MgHgZnCdTe4 (space group Cm) by r²SCAN -> V/N 33.2 Å3/atom
YHfNbO6 (space group P-31c), keeping the LaHfNbO6 lattice by HSE06 -> calculated direct gap E_g,dir 5.081 eV